| crystal | space group | theory | mixing energy relative to Fr3CsPt2H4 and CsRb3Pt2H4 in the Amm2 structure [meV per atom] |
|---|---|---|---|
| ordered FrCs0.5Rb0.5PtH2 | Amm2 | r2SCAN+SOC | 5.030 |